Calculated properties

near-interface H interstitial in Al2O3/Ge(001) (0.7 Å into the amorphous Al2O3 from interface 1, the upper (001) face of Ge against Al2O3, bonded to 1 O at charge +1, bonded to 1 O at charge -1) was studied in DFT-HSE06 (remark: one site in one model; the H stays a proton, with its electrons on the stack's own atoms; this method missed its lab check), where its one third of the trace of the 73Ge hyperfine tensor A, atom with the most spin, charge state 0 equals -355.1 MHz. Within DFT-HSE06, a near-interfacial V_Ge center in a HfO2-on-Ge(001) stack (3.2 Å into the Ge from interface 1, the upper (001) face of Ge against HfO2, at a site bonded to 4 Ge) (remark: one site in one model; this method missed its lab check) is found to have a one third of the trace of the 73Ge hyperfine tensor A, atom with the most spin, charge state -1 of -168.4 MHz. a Ge vacancy near the interface of pseudomorphic Ge on Si(001) (3.6 Å into the Ge from interface 1, at a site bonded to 4 Ge) was studied in DFT-HSE06 (remark: one site in one model; this method missed its lab check), where its one third of the trace of the 73Ge hyperfine tensor A, atom with the most spin, charge state -1 equals -219.3 MHz. a near-interfacial V_Ge center in a SiO2-on-Ge(001) stack (7.7 Å into the Ge from interface 1, at a site bonded to 4 Ge) was studied in DFT-HSE06 (remark: one site in one model; this method missed its lab check), where its one third of the trace of the 73Ge hyperfine tensor A, atom with the most spin, charge state -3 equals -173.8 MHz.